Computed values

At the LAK on r2SCAN geometries level, an In atom (bonded to 5 O at 2.08 to 2.22 Å) in InGaZnO$_{4}$ in a low-density amorphous state at 5.24 g/cm³ (quenched, defect-free, sample ID 8) (remark: such values missed their lab check, which had only other elements; a learned potential made the glass) shows a ¹¹⁵In nuclear quadrupole coupling constant (C_Q) of 154 MHz.